Simulation summary

## sphalerite-type CdSe, Ag at the Cd position (AgCd), 1 in 16
HSEsol results
computed HOMO-LUMO energy gap ΔE_HL: 0.000 eV
largest on-site spin moment: 0.097 Bohr magnetons

## CrTaO₄ (space group Cmmm), Hf at the Ta position (HfTa), under -3% of biaxial strain in the (001) plane ({001} on the underlying tetragonal axes), 1 in 4
DFT (PBEsol) results
computed HOMO-LUMO energy gap ΔE_HL: 0.000 eV

## Ta4SeS, Cl substituting for S in a sheet, 1 in 4
DFT (PBE) results
computed HOMO-LUMO energy gap ΔE_HL: 0.000 eV

## GeSi₅N₈ (space group Pm), neutral vacant N site (VN) (site 3 of 8), 28-atom cell
SCAN results
computed HOMO-LUMO energy gap ΔE_HL: 0.000 eV

## B20 CoSi (space group P2₁3), neutral vacant Si site (VSi), 32-atom cell
DFT (PBEsol) results
remark: doubtful: the moment doesn't fit the electron count, so bands are partly filled on this k-mesh
computed HOMO-LUMO energy gap ΔE_HL: 0.000 eV

## wurtzite InN, O at the N position (ON), 5.56% O
DFT (PBE) results
computed HOMO-LUMO energy gap ΔE_HL: 0.000 eV

## In2Ga3Sb5 (space group Cm)
PBEsol+D3(BJ) results
computed HOMO-LUMO energy gap ΔE_HL: 0.000 eV

## CaAgAs (space group P31m), neutral As vacancy (next to 6 Ag and 3 Ca), 27-atom cell
DFT (PBE) results
computed HOMO-LUMO energy gap ΔE_HL: 0.000 eV

## CdZnSSe (space group P3m1), Bi at the Se position (BiSe) (next to 3 Cd and 1 Zn), 1 in 8
HSE06 hybrid DFT results
remark: doubtful: the step to a band edge, which was taken from another method's bands, may not hold here
computed HOMO-LUMO energy gap ΔE_HL: 0.000 eV

## AgCl (space group R-3m), Cd at the Ag position (CdAg), under +2.4% of biaxial strain in the (111) plane, 25% Cd
DFT (PBEsol) results
computed HOMO-LUMO energy gap ΔE_HL: 0.000 eV

## Ga4Al2N3P3 (space group P3m1), S substituting for P (site 1 of 3), 1 in 9
HSE06 hybrid DFT results
remark: doubtful: the step to a band edge, which was taken from another method's bands, may not hold here
computed HOMO-LUMO energy gap ΔE_HL: 0.000 eV

## InAlAsSb (space group Pmm2)
PBEsol+D3(BJ) results
computed HOMO-LUMO energy gap ΔE_HL: 0.192 eV

## scheelite-type ZrSiO₄, vanadium at the Zr position, 1 in 4
PBEsol+U results
computed HOMO-LUMO energy gap ΔE_HL: 1.769 eV

## HfZrTiSe6, Ta substituting for Ti in a sheet, 1 in 4
DFT (PBE) results
computed HOMO-LUMO energy gap ΔE_HL: 0.000 eV

## Sn3Ge4Si3 (space group Cm)
HSE06 hybrid DFT results
computed HOMO-LUMO energy gap ΔE_HL: 0.041 eV

## In2Ga2P3As (space group R3m), Si substituting for Ga (site 2 of 2), 1 in 8
r2SCAN meta-GGA results
computed HOMO-LUMO energy gap ΔE_HL: 0.000 eV
computed largest gap near E_F: 0.257 eV

## In2Ga4As5Sb (space group P3m1), neutral As vacancy (site 1 of 5), 36-atom cell
r2SCAN meta-GGA results
computed HOMO-LUMO energy gap ΔE_HL: 0.000 eV

## Hf₂Te₃S₃, neutral vacant Hf site (VHf) (7-fold site) in a sheet, under +1% of biaxial strain in its plane, 32-atom cell
r2SCAN meta-GGA results
computed HOMO-LUMO energy gap ΔE_HL: 0.000 eV

## MgHgSe2 (space group P3m1), neutral Se-on-Hg antisite, 36-atom cell
HSE06@PBE results
computed HOMO-LUMO energy gap ΔE_HL: 1.462 eV

## Sn5Ge2Si5 (space group Pmm2), As substituting for Si (site 4 of 5), 1 in 10
r2SCAN meta-GGA results
computed HOMO-LUMO energy gap ΔE_HL: 0.000 eV

## In₈TeSSe₆ (space group P3m1), neutral Te-on-In antisite (TeIn) (site 2 of 8), 48-atom cell
rVV10 results
computed HOMO-LUMO energy gap ΔE_HL: 0.000 eV

## Cd7S5Te2 (space group R3m), neutral S vacancy (site 2 of 5), 42-atom cell
r2SCAN+rVV10 results
computed HOMO-LUMO energy gap ΔE_HL: 0.054 eV

## CaSO4 (space group F-43m), neutral S vacancy, 24-atom cell
HSE06 hybrid DFT results
computed HOMO-LUMO energy gap ΔE_HL: 3.432 eV
cell spin magnetic moment: 6 Bohr magnetons
largest on-site spin moment: 1.283 Bohr magnetons

## AlGa₃Sb₄ (space group P-43m), Ge at the Sb position (GeSb), 12.5% Ge
DFT (PBE) results
computed HOMO-LUMO energy gap ΔE_HL: 0.000 eV

## TaNbP2 (space group Pc), neutral Ta-on-Nb antisite, 32-atom cell
HSE06 hybrid DFT results
computed HOMO-LUMO energy gap ΔE_HL: 0.059 eV

## K2PdC2 (space group P-3m1), neutral C vacancy, 30-atom cell
HSE06 hybrid DFT results
computed HOMO-LUMO energy gap ΔE_HL: 1.399 eV
cell spin magnetic moment: 2 Bohr magnetons
largest on-site spin moment: 0.492 Bohr magnetons

## CdZnO₂ (space group P3m1), Mn at the Zn position (MnZn) (site 2 of 3), 1 in 9
DFT (PBE) results
remark: doubtful: the moment doesn't fit the electron count, so bands are partly filled on this k-mesh
computed HOMO-LUMO energy gap ΔE_HL: 0.000 eV

## Ga3PAsSb (space group P3m1)
PBE+D3(BJ) results
computed HOMO-LUMO energy gap ΔE_HL: 0.000 eV

## InGaPSb (space group R3m), neutral Ga vacancy, under -0.75% of biaxial strain in the (0001) plane (on the ordered crystal's own axes), 28-atom cell
DFT (PBEsol) results
computed HOMO-LUMO energy gap ΔE_HL: 0.000 eV

## MnNiF₄ (space group Cmmm), neutral vacant Mn site (VMn), 24-atom cell
DFT (PBEsol) results
computed HOMO-LUMO energy gap ΔE_HL: 0.000 eV

## In₂CTe (space group R3m), neutral vacant In site (VIn) (3-fold site), 28-atom cell
PBE+D3 results
computed HOMO-LUMO energy gap ΔE_HL: 0.000 eV

## TiPtSi (space group Pnma), As at the Si position (AsSi), 12.5% As
mBJ results
computed HOMO-LUMO energy gap ΔE_HL: 0.000 eV